First-principles data

* PtLa<sub>2</sub>Si<sub>3</sub> [C2, #5]: OFR2 near-Fermi-level density of states (DOS, window half-width ≈ 0.4 eV) 0.477 states/eV per atom
* CdHg<sub>3</sub>S<sub>2</sub>Se<sub>2</sub> [Cmm2, #35]: DFT-HSE06 ΔE<sub>f</sub> -0.4 eV atom⁻¹